Na<sub>2</sub>MgCl<sub>2</sub>Br<sub>2</sub> [Cmmm] by r2SCAN meta-GGA -> cell volume per atom 25.6 Å3/atom
La<sub>2</sub>Pd<sub>4</sub>As<sub>3</sub>Sb [P-4m2] by r2SCAN meta-GGA -> cell volume per atom 20.5 Å3/atom